Simulation summary

Calculations on wurtzite BP [P6_3mc, No. 186] (under uniaxial strain of +2% in the [0001] direction) with DFT (PBEsol) yield a bulk modulus K of 158 GPa. Measurements on unstrained BP (F-43m) find a bulk modulus of 172 GPa. With DFT (PBEsol), we obtain for wurtzite BAs [P63mc] a bulk modulus K of 141 GPa. In the lab, BAs (cubic, F-43m) shows a bulk modulus of 148 GPa. Calculations on fluorite-type LuH2 [Fm-3m, No. 225] with PET-OMAD-S (machine-learned potential) yield a bulk modulus K of 109 GPa. With DFT (PBEsol), we obtain for Zr [Fm-3m] a bulk modulus K of 96 GPa. In the lab, Zr (P63/mmc) shows a bulk modulus of 94.7 GPa (300 K, isothermal). Calculations on NaInS2 [R-3m, No. 166] with PET-OMAD-S (machine-learned potential) yield a bulk modulus K of 48 GPa. Calculations on Al2NbRu3 [P4/mmm, No. 123] with DFT (PBEsol) yield a bulk modulus K of 230 GPa. Calculations on Ti4V2CN [P-3m1, No. 164] with SevenNet-0 (machine-learned potential) (remark: doubtful: the cell is unstable against strain in DFT) yield a bulk modulus K of 154 GPa. Calculations on SrHgO2 [R-3m, No. 166] (under biaxial strain of +0.75% in the (0001) plane) with DFT (PBEsol) yield a bulk modulus K of 60 GPa. Calculations on Sc4Ni3PdSb4 [P-43m, No. 215] with PET-OMAD-S (machine-learned potential) yield a bulk modulus K of 105 GPa. Calculations on chalcopyrite CuInTe2 with PET-OMAD-S (machine-learned potential) yield a bulk modulus K of 48 GPa. Experimentally, it has a bulk modulus of 45.4 GPa (chalcopyrite). Calculations on InBN2 [P-4m2, No. 115] (under biaxial strain of +1% in the (001) plane) with DFT (PBEsol) yield a bulk modulus K of 209 GPa. Calculations on KCdBi [P4/nmm, No. 129] with DFT (PBEsol) yield a bulk modulus K of 22 GPa. Calculations on ScGaAl2N4 [P4mm, No. 99] with SevenNet-l3i5+D3(BJ) (machine-learned potential) yield a bulk modulus K of 226 GPa. Calculations on ZnTe (under biaxial strain of -0.5% in the (110) plane) with DFT (PBEsol) yield a bulk modulus K of 54 GPa. As measured, unstrained ZnTe (cubic ZnS type, F-43m) has a bulk modulus of 51 GPa (mean cation polyhedral modulus, equals crystal's by symmetry). With PET-OMAD-S (machine-learned potential), we obtain for ordered Sn0.875Si0.125 [P-43m, No. 215] a bulk modulus K of 44 GPa. Calculations on MgZn2O3 [P3m1, No. 156] (under uniaxial strain of +1% in the [0001] direction) with DFT (PBEsol) yield a bulk modulus K of 135 GPa.